Calculated properties

Cu(111) (clean surface), surface Cu atom (bonded to 9 Cu, and to Cl of the adsorbate; 0.1 Å above the adsorbate-free surface's top heavy atom) beside intact adsorbed SiMe3Cl, surface coverage 1.14 nm⁻²; RPBE ΔSCF on r2SCAN+rVV10 geometries (remark: its lab check passed, but had no case like this); E_B(Cu 2p3/2) (E_F = 0, calibrated to one experimental line) 932.55 eV; E_B(Cu 2p3/2) − E_B(substrate Cu 2p3/2) -0.27 eV